We ran DFT-r2SCAN on SrY12Co6 (Im-3) and found that its average atomic basin volume of yttrium from Bader analysis is 25.0 Å³, its average atomic basin volume of strontium from Bader analysis is 27.1 Å³ and its average atomic basin volume of cobalt from Bader analysis is 27.9 Å³.
We ran DFT-r2SCAN on Mn3Rh4Si (#139) and found that its E_f is -0.62 eV/atom.